Simulation summary

With PBEsol on HSE06 geometries, we obtain for the tin–fluorine complex (Sn_Ga–F_i) in InGaZnO4 (space group P2/m) (Ga and Zn ordered in rows, charge +1, spin 1/2, about Cs symmetry, nucleus: Sn with 5 O at 2.01 to 2.11 Å and 1 F at 2.07 Å, part of the defect, 4.28 Å from the atom with the most spin) a net spin on the atom (in its Voronoi cell) of 0.000 electrons.
Calculations on bromine on a lattice site in diamond (C) (best-case growth conditions for incorporation, μ_Br = -1.08 eV and μ_C = 0.12 eV with the elemental standard states as zero) with r²SCAN with HSE06 band edges (remark: not converged with the cell's size; not checked against measurements) yield a formation energy with Fermi level at valence band top (charge +1) of 16.95 eV, a formation energy with Fermi level at valence band top (charge 0) of 19.99 eV, a formation energy with Fermi level at valence band top (charge -1) of 24.11 eV, a formation energy with Fermi level at valence band top (charge -2) of 29.45 eV and a formation energy with Fermi level in mid gap of 19.60 eV.
Calculations on the ligand transfer O* + CCl4 → O-CCl3* + Cl*, which hands Cl to a top Sn atom (originally bonded to 5 O) on bare rutile-phase SnO2(110) slab (simulation cell with a 1.29 nm² cross-section parallel to the surface) with RPBE//r²SCAN+rVV10 (remark: not checked against measurements; other bonds change too; sensitive to the slab's thickness) yield a reaction energy (from the separated reactants to the product) of -1.82 eV.
Calculations on CCHCHC(CC)CC adsorbed on Ru(10-11) with r²SCAN+rVV10//rev-vdW-DF2 (remark: the same calculation in rev-vdW-DF2 missed its lab check) yield a formation energy (against CH4(g) and H2(g)) of 9.15 eV.
Calculations on SiH3F(a) → SiH3(a) + F(a) on the Ir(211) facet with harmonic transition-state theory on r²SCAN+rVV10//rev-vdW-DF2 (remark: the same calculation in rev-vdW-DF2 missed its lab check on barriers; the path may rise further; it probably has a faster way to split; only an estimate, as no saddle converged; a reactant or product has no intact minimum; further bonds break past the saddle) yield a log10 of the forward rate constant in s⁻¹ (200 °C) of 10.2, a log10 of the forward rate constant in s⁻¹ (300 °C) of 10.4, a log10 of the forward rate constant in s⁻¹ (400 °C) of 10.5 and a log10 of the reaction probability per collision from the gas (300 °C) of -0.6.
With DFT (r2SCAN), we obtain for hydrogen at an interstitial site in HfZrO4 (space group Pc) (polar orthorhombic phase, Hf and Zr in alternate (001) planes, charge +1, C1 symmetry, local vibrational mode: the 2nd highest of 3, a bend or wag of H across its bond to O) a harmonic wavenumber of 967 cm-1 and a harmonic wavenumber (¹⁸O in place of ¹⁶O at an O 0.97 Å from the defect's H) of 965 cm-1.
Calculations on tetrakis(ethylmethylamido)hafnium adsorbed on amorphous HfO2 with no terminating surface groups (cell footprint 1.19 nm²) with transition-state theory on ωB97M-V//r²SCAN+rVV10 (remark: not checked against measurements; crowded by its periodic images; one patch of a glass that a learned potential made; the adsorbed molecule has a nearly broken bond) yield a Arrhenius activation energy of molecular desorption (250 °C) of 3.88 eV, a log10 of the rate constant of molecular desorption in s⁻¹ (150 °C) of -24.0, a log10 of the rate constant of molecular desorption in s⁻¹ (250 °C) of -15.1, a log10 of the rate constant of molecular desorption in s⁻¹ (350 °C) of -9.1 and a log10 of the rate constant of molecular desorption in s⁻¹ (450 °C) of -4.8.
Calculations on the gas-phase dissociative ionization e⁻ + Si(iPr)F3 → SiF3 + iPr⁺ + 2 e⁻ with r²SCAN-D4//ωB97X-D3(BJ) (remark: not checked against measurements) yield a thermochemical threshold energy at 0 K of 11.06 eV.
With DFT (r2SCAN), we obtain for a self-supporting film (orientation (100), thickness 1.29 nm) of NiAl (space group Pm-3m) (conduction along [010] at 300 K, decomposed by atomic-sphere projection, ordered array of 6.1 nitrogen adatoms per nm² on the upper face of 9 atomic layers ending in aluminum on both sides) a share of the ballistic conductance (on the adsorbed N) of 2.0 %, a share of the ballistic conductance (layer 1 from the top, Al) of 1.4 %, a share of the ballistic conductance (layer 2 from the top, Ni) of 22.4 %, a share of the ballistic conductance (layer 3 from the top, Al) of 2.3 %, a share of the ballistic conductance (layer 4 from the top, Ni) of 24.0 % and a share of the ballistic conductance (layer 5 from the top, Al) of 2.2 %.
With DFT (PBEsol), we obtain for fcc Al Σ5(210)[001] STGB (Ga on a host site at the boundary) (boundary area 0.18 nm² per gallium atom, laterally clamped tension normal to the boundary at 0 K, bicrystal with 32 sites, least width 4.0 Å, boundary spacing 15 Å, clean bicrystal length as gauge length, tension counted positive) a normal stress (at 16.5% strain) of 8.3 GPa.
Calculations on gaseous HfF4(CO) (name: carbonyltetrafluorohafnium) with ωB97M-V//ωB97X-D3(BJ) yield a F 2p share of the orbital emptied by vertical ionization of 70 %, a C 2s share of the orbital emptied by vertical ionization of 17 %, a C 2p share of the orbital emptied by vertical ionization of 8 % and a root-mean-square radius of the orbital emptied by vertical ionization of 2.0 Å.
Calculations on a pseudomorphic Os film on Ir(110) with rev-vdW-DF2 (remark: the same calculation in r2SCAN+rVV10 missed its lab check on wetting) yield an energy per atom to add monolayer 1 from the unstrained bulk metal (negative if it wets) of 0.43 eV, an energy per atom to add monolayer 2 from the unstrained bulk metal of 0.06 eV, an energy per atom to add monolayer 3 from the unstrained bulk metal of 0.14 eV, a change in surface energy from the first monolayer, against the bulk metal of 0.65 J/m², a binding energy per atom of the first monolayer against free atoms (positive if bound) of 8.28 eV and an energy per atom to bury the first monolayer under the substrate's top layer of -0.39 eV.
Calculations on the aqueous half-reaction [Sb(OH)4(H2O)2]⁺ + 2 e⁻ ⇌ [Sb(OH)4]⁻ + 2 H2O with ωB97M-V/SMD//B3LYP-D4 with 12 explicit outer waters plus a DLPNO-CCSD(T) correction found without them (remark: the method's mean absolute error on like measurements is 0.09 V) yield a standard reduction potential vs SHE of 0.16 V.
Calculations on atomic Co adsorbed on Co/Si-terminated CoSi(100) precovered with 9.4 SiCl per nm² (1.17 nm² of surface per periodic cell) with r²SCAN+rVV10//rev-vdW-DF2 (remark: the same calculation in rev-vdW-DF2 missed its lab check on clean surfaces; the energy of spin polarization is rev-vdW-DF2's; the slab's lower magnetic state isn't used) yield a change in adsorption energy from the clean surface (positive if weaker) of -1.99 eV.
With ωB97X-D3(BJ), we obtain for gaseous BeO (name: beryllium monoxide) a zero-point energy of 0.097 eV and a harmonic wavenumber of 1562 cm-1.
Calculations on F on O's site in a stack of amorphous SiO2 between Pt(111) electrodes (2.2 Å from the electrode's outer plane at interface 1, at a site bonded to 2 Pt + 1 Si, 9.9×10¹³ per cm²) with DFT (r2SCAN) (remark: one site in one model; includes a wider rearrangement of the stack; not checked against measurements) yield a formation energy at the electrode's Fermi level (against F2 molecules and O2 molecules) of -1.46 eV.
With detailed balance with unit sticking on RPBE//rev-vdW-DF2, we obtain for AlF2I* on Al/Ir-terminated IrAl(110) (remark: the same calculation in rev-vdW-DF2 missed its lab check on binding energies; a pose with a barely broken bond is lower; some starts fell apart, so it may be short-lived) a log10 of the desorption rate constant in s⁻¹ (200 °C) of 0.0, a log10 of the desorption rate constant in s⁻¹ (300 °C) of 3.0 and a log10 of the desorption rate constant in s⁻¹ (400 °C) of 5.0.
Calculations on the etch step (*Si)SiH(OH)2 + H(g) → *Si• + SiH2(OH)2(g) (H• breaking the last Si-Si back bond) on H-terminated Si(111) with one H per top-layer Si atom (simulation cell with a 1.15 nm² cross-section parallel to the surface) with rev-vdW-DF2//r²SCAN+rVV10 (remark: r2SCAN+rVV10 missed its lab check on barriers; no saddle was found; semilocal DFT tends to lower or remove radicals' barriers) yield an overall barrier (largest rise from any state to a later one, desorption included) of 0.29 eV.
Calculations on the second intermediate in the aqueous cleavage of the Si-N bond of Si(NH2)2F-NHSiH3 (a cluster model of silicon nitride) by acid hydrolysis with H3O⁺ (no further explicit waters, etchant at 1 mol/L, associative path; at this point: adduct) with ωB97M-V/SMD//B3LYP-D4 yield a Si-N Wiberg bond order (bond to the leaving group) of 0.45, an intrinsic atomic orbital charge on the central Si of 1.84 e, an intrinsic atomic orbital charge on the leaving N of -0.93 e and a Si-O Wiberg bond order (new bond) of 0.72.
With LAK on r²SCAN geometries, we obtain for an O atom (bonded to 2 In and 1 Ga; 1.74 Å from the defect) at an O vacancy holding two H (charge +2; as one H on metal and a hydroxyl; the missing O was bonded to 3 In; nearest metals In at 2.0 Å, In at 2.2 Å, In at 2.2 Å, Ga at 3.0 Å and Zn at 3.1 Å) in amorphous mixed oxide of indium, gallium and zinc in the atomic proportions 4:2:3 (remark: such values missed their lab check; a learned potential made the glass) a quadrupole coupling C_Q of ¹⁷O of 3.86 MHz.
With CCSD(T)//PBE0-D3(BJ), we obtain for the gas-phase reaction HfCl3(NiPr2) → HfHCl3 + iPrN=CMe2 (remark: not checked against measurements; the saddle lies below the separated products) an activation enthalpy at 298 K (one step) of 174.0 kJ/mol.
Calculations on CF on clean NiSi(010) (Pnma setting, b the shortest axis) (coverage 0.89 × 10¹⁴ cm⁻², molecular state) with vdW-DF2 (remark: not checked against measurements; the thin slab distorts; the surface is metastable, as it has a lower form; a bond of the surface opens) yield an adsorption energy (negative if bound) of -3.76 eV.
With HSE06-D3(BJ)//r²SCAN+rVV10 with a ωB97M-V cluster correction, we obtain for the reaction O-MoCl4* + Si2H6 → O-MoHCl3* + SiH2(SiH3)Cl (ligand swap with a co-reactant; following O-H* + MoCl5 → O-MoCl4* + HCl; the grafted Mo is bonded to one O of the surface) on α-cristobalite SiO2(101) with 4.9 single silanols per nm² (1.63 nm² cell) (remark: not checked against measurements) an activation barrier (from the adsorbed state) of 0.72 eV, a transition-state energy (relative to the separated reactants) of 0.32 eV, a reverse barrier (from the adsorbed products) of 1.12 eV and an overall barrier (largest rise from any state to a later one, desorption included) of 0.72 eV.
Calculations on cobalt on the aluminum site in w-AlN (q = -1, S = 3/2, n_def = 1×10²⁰ cm⁻³, without phonon–carrier scattering, orientational average) with HSE06 (partly with r²SCAN force constants) + T-matrix and Boltzmann transport (remark: the same calculation in r2SCAN missed its lab check on dopants that give free carriers; leaves out scattering by the defect's spin or reorientation) yield a lattice thermal conductivity at 300 K (with only the defect's mass change) of 217 W/(m K).